We ran PBEsol on HSE06 geometries on Ga_{Hf}–Sc_{Hf} in ordered Hf0.5Zr0.5O2 (space group Pc, monoclinic) (polar orthorhombic phase, Hf and Zr in alternate (001) planes, charge -1, spin 1/2, about C1 symmetry, nucleus: Zr with 7 O at 2.02 to 2.34 Å, 2.34 Å from the atom with the most spin) (remark: this charge is never the stable one; the isotropic part is numerically unsure by about 3 MHz; the isotropic part lacks core polarization) and found that its a_iso(⁹¹Zr) is 4.03 MHz.
When Hf_{Zr}–La_{Zr} in baddeleyite (ZrO2) (charge 0, spin 1/2, about C1 symmetry, nucleus: Zr with 7 O at 2.04 to 2.25 Å, 3.19 Å from the atom with the most spin) is calculated with DD-PBE0 on HSE06 geometries (remark: a lower, rearranged state exists; the isotropic part is numerically unsure by about 3 MHz; the isotropic part lacks core polarization), the a_iso(⁹¹Zr) is 4.34 MHz.